First-principles data

Within ωB97M-V/SMD//B3LYP-D4 with 12 explicit outer waters, the aqueous-phase ligand exchange between [Zr(OH)4(H2O)2] and CH4N2O yielding [Zr(CH4N2O)(OH)4(H2O)] + H2O (ligand, in any protonation state: urea) (remark: not checked against measurements, and ωB97M-V/SMD's mean absolute error on binding constants is 1.8 log units) is found to have a common logarithm of the reaction equilibrium constant at 25 °C of 1.1 and a standard Gibbs energy of reaction (ΔrG°) at 25 °C of -6.1 kJ mol⁻¹.

the reaction Al(CH3)Cl2* → AlCl2* + CH3* on Al/Co-terminated CoAl(110) was studied in rev-vdW-DF2 (remark: this method puts whole depositions too far uphill), where its reaction energy E_rxn, non-interacting separate adsorbates equals -0.36 eV.

Within ωB97M-V/C-PCM//B3LYP-D4, the aqueous reaction HOOCCOOH + Zn(OH)(OGa(OH)2(H2O))(H2O)2 → Ga(OH)2(OC(O)(C(O)(OH)))(H2O) + Zn(OH)2(H2O)2 (solutes in molecular (undissociated) form, 1 M in pure water, implicit solvation only) (remark: checked against only a few measurements) is found to have a Gibbs free energy change for the reaction at 25 °C of 59.6 kJ mol⁻¹.

Within r²SCAN with semicore states, an O atom (bonded to 2 Ga and 1 Zn at 1.82 to 1.94 Å) in amorphous InGaZnO4 of low density (5.24 g/cm³) (defect-free, quenched sample 8) (remark: such values missed their lab check; a learned potential made the glass) is found to have a ¹⁷O quadrupole coupling constant (C_Q) of 6.13 MHz.